DFT results

Formula	Space group	Theory	Result
VAgSrF6	P-31c, No. 163	PBE+U	largest local magnetic moment (spin contribution) 1.890 μB
P3Se2S	P-3m1, No. 164	PET-MAD-S 1.6 (machine-learned potential)	heat of formation 0.4 eV atom⁻¹